{"formula": "unsupported 2-cation-layer (111) slab cleaved from ferroelectric o-HfO2 (Pca21)", "case": "polar c axis, 45 Å² surface cell with 4 H2O adsorbed per face and 1 H⁺ moved from the P+ face to the P− face", "xc": "HSE06 on r2SCAN+rVV10 geometries", "remark": "this method missed its lab check; some molecules are loosely bound and turn easily; sensitive to the arrangement of H; the k-mesh can miss a band edge", "ionisation energy (from the bulk band edge, polarization's positive face) [eV]": 6.88, "ionisation energy (from the bulk band edge, polarization's negative face) [eV]": 5.82}
{"formula": "perovskite SrHfO3 with 1 Mg and 2 Nb both substituting for Hf per 8 formula units", "case": "stress-free P-1 structure, most stable ordering found, pseudocubic frame with a ≤ b ≤ c", "xc": "PBEsol on r2SCAN+rVV10 geometries", "remark": "this method missed its lab check", "optical permittivity along a": 4.61, "optical permittivity along b": 4.58, "optical permittivity along c": 4.60}
{"formula": "dissociative ionization of gaseous RuCl3(OH) to RuCl3⁺ + OH + 2e⁻ by electron impact", "xc": "ωB97M-V//ωB97X-D3(BJ)", "remark": "not checked against measurements", "thermochemical threshold energy at 0 K [eV]": 12.29}
{"formula": "cyclo[C(CHC)CCCHCHCH]* on Ru(10-11)", "xc": "optB88-vdW//rev-vdW-DF2", "remark": "the same calculation in rev-vdW-DF2 missed its lab check", "formation energy (against CH4(g) and H2(g)) [eV]": 7.24}